- rhombohedral BaCeO3 in R-3c: r2SCAN meta-GGA ρ 6.30 g/cm³, energy above the lowest-energy combination of other phases -36 meV/atom, cohesive energy 6.33 eV/atom; vs observed: BaCeO3 (tetragonal): density 6.363 g/cm³
- BiGaO₃ in #160: r2SCAN meta-GGA ρ 8.71 g/cm³, energy above the lowest-energy combination of other phases 64 meV/atom, cohesive energy 4.33 eV/atom
- V18Mo18C17O in P3m1, no spin: r2SCAN meta-GGA ρ 7.59 g/cm³, cohesive energy 6.26 eV/atom, total DOS at the Fermi energy 0.485 per eV per atom
- YAgIn₂ in #139: r²SCAN+rVV10 ρ 7.83 g/cm³, energy above the lowest-energy combination of other phases 4 meV/atom, cohesive energy 3.68 eV/atom, total DOS at the Fermi energy 0.30 per eV per atom